DFT results

Na₄Au₂BiP (space group #38); r2SCAN; occupation n_3p per P atom 4.3; normalized first moment of the occupied P 3p projected density of states about the VBM -2.18 eV
BaAuInSn₂ (space group #44); r2SCAN; atomic volume 28.4 Å³/atom